Simulation summary

Compound & Case & Method & Remark & Substitution energy [eV] \\
\hline
purple plague (AuAl2) & magnesium incorporated on the aluminum sublattice, substituted fraction x = 1/32 & DFT (r2SCAN) & doubtful & 0.05 \\